Calculated properties

With TM, we obtain for CrB3 [R-3m] (on the lattice of VB3) a DOS within ~0.2 eV of E<sub>F</sub> of 0.385 states/eV per atom.

With r²SCAN, we obtain for RbFeO<sub>6</sub>I [P312] (remark: doubtful) a harmonic mean of the directional hole effective masses of 3.610 mₑ.

With PBEsol, we obtain for aluminum sulfide (Al<sub>2</sub>S<sub>3</sub>) [Cm] an atomic volume of 23.4 A^3/atom.

With HSE06+D3, we obtain for C6H16CoN10O8 [P-1] (+3.6% biaxial strain in the (001) plane) a calculated energy gap of 5.08 eV.

With r²SCAN, we obtain for Sc<sub>4</sub>AsS<sub>4</sub> [C2/m] (uniaxially strained by +1.5% along [100]) a unit-cell edge length a of 12.62 angstrom, a unit-cell parameter b of 3.714 angstrom, a lattice parameter c of 9.187 angstrom, a density of 3.431 g cm⁻³, a nearest-neighbor distance averaged over all atoms of 2.582 angstrom and a shortest Sc–neighbor distance in the first coordination shell of 2.536 angstrom.

With WC, we obtain for Mg3MoN3 [Cmcm] (remark: doubtful: it includes the strain energy of another functional's geometry) a ΔH<sub>f</sub> of -0.84 eV atom⁻¹.

Calculations on Al2Ir [I41/amd] with r²SCAN yield a ΔH<sub>f</sub> of -0.63 eV atom⁻¹.

Calculations on lutetium tantalate (LuTaO<sub>4</sub>) [Cmc2<sub>1</sub>] with optPBE-vdW yield a ΔH<sub>f</sub> of -3.38 eV atom⁻¹.

Calculations on sodium chromium fluoride (NaCrF<sub>6</sub>) [Fm-3m] with r²SCAN yield a magnetization M of 0.12 μB/atom.

Calculations on intermetallic WIr<sub>7</sub> [Fm-3m] with PET-OMat-S (machine-learned potential) yield a lowest optical-branch frequency at the BZ center (negative for an imaginary mode) of 88.52 cm⁻¹.

With MACE-MPA-0 (machine-learned potential), we obtain for SnSiNi<sub>6</sub>Ge<sub>4</sub> [P6/mmm] a ΔH<sub>f</sub> of -0.24 eV atom⁻¹.

With PBEsol, we obtain for rhombohedral BiFeO3 [R3c] (+3.6% shear strain between [1-100] and [11-20]) (remark: doubtful) a harmonic mean of the directional hole effective masses of 2.552 mₑ.

With PBEsol, we obtain for MgRuIrSn [F-43m] a bulk modulus of 189 GPa.

With PBEsol, we obtain for Ga2BN3 [Imm2] (at 10 GPa) an atomic volume of 8.9 A^3/atom.

With MACE-MPA-0 (machine-learned potential), we obtain for yttrium iridium iron boride (YIrFeB<sub>2</sub>) [I-4m2] a bulk modulus of 115 GPa.

Calculations on ordered HgSe<sub>0.5</sub>Te<sub>0.5</sub> [I-42m] with HSE06 (remark: doubtful: it includes the strain energy of another functional's geometry) yield a configurational energy relative to the ordered P-4m2 structure containing 33% unlike pairs of -0.891 meV/atom.